Calculated properties

Within HISS, an In dopant on an Ag site (In_Ag) (site 1 of 2) in Ag2AuSn (space group I-4m2) (1 in 16) is found to have a D(E) averaged from about 0.4 eV below to about 0.4 eV above EF of 0.274 states/eV per atom. Within HSE06, neutral interstitial Ge (Ge_i) in Ge7Sn (space group C2/m) (32-atom cell, Ge-rich) (remark: doubtful: it includes the strain energy of another functional's geometry) is found to have an energy of formation of 3.61 eV. Bi2IO4Yb (space group P4/mmm) was studied in r²SCAN+D3(BJ), where its D(E) averaged from about 0.4 eV below to about 0.4 eV above EF equals 1.378 states/eV per atom. Within r²SCAN, the (100) face of GdO3V (space group Pnma) (8.4 Å film) (remark: not the ground state; doubtful: it includes the strain energy of another functional's geometry) is found to have a specific surface energy of 1.45 J m-2. An As dopant on an Al site (As_Al) (11-fold site) in δ-Al3Pd2 (1 in 27) was studied in optB86b-vdW, where its D(E) averaged from about 0.4 eV below to about 0.4 eV above EF equals 0.253 states/eV per atom. CdO2Zn (space group Cmc2_1) was studied in WC, where its D(E) averaged from about 0.2 eV below to about 0.2 eV above EF equals 0.039 states/eV per atom. Within HSEsol, CrF2MnO2 (space group Cmmm) (remark: doubtful) is found to have a theoretical band-gap energy of 1.34 eV. Within GGA-PBEsol, Au substituting for Ir in MoIr3 (space group P63/mmc) (1 in 18) is found to have a D(E) averaged from about 0.4 eV below to about 0.4 eV above EF of 0.682 states/eV per atom. Within MS0, a neutral In vacancy defect (Vac_In) (site 1 of 2) in I5In4Tl (space group R-3m) (30-atom cell, from the pure elements) (remark: doubtful: it includes the strain energy of another functional's geometry) is found to have an energy of formation of 0.62 eV. CSnTi3 (space group P4/mbm) was studied in GGA-PBEsol, where its V/N equals 14.8 Å^3/atom. AsGa3In3P5 (space group Pm) was studied in HSE06, where its theoretical maximum gap around the Fermi energy equals 1.247 eV and its theoretical gap between the highest occupied and lowest unoccupied levels equals 1.247 eV. Within rVV10, a free-standing 2D crystal of S4TeZr (space group P2/m) (2 layers) (remark: doubtful) is found to have a me* of 0.39 m_e.